Simulation summary

According to r2SCAN+U, rhombohedral Ni2Fe3P6TeO24 (R3) has a sizes of spin moments (with spin-orbit coupling, Ni) of 1.76 μB and a sizes of spin moments (with spin-orbit coupling, Fe) of 4.02 μB.
According to r2SCAN+U, monoclinic Tl2PbNpCl8 (P2/m) has a sizes of spin moments (with spin-orbit coupling, Np) of 2.72 μB and a net spin moment (with spin-orbit coupling) of 2.88 μB per formula unit.